Calculated properties

We ran MACE-MPA-0 (machine-learned potential) on the (10-10) surface plane of Zr2Fe3Si (P63/mmc) (4.3 Å slab) and found that its surface energy γ is 2.15 J/m².

We ran PBEsol on As at the Sn position (As_{Sn}) in RuSn2 (I4/mcm) (1 out of 16) and found that its DOS within ~0.4 eV of EF is 0.622 states/eV per atom.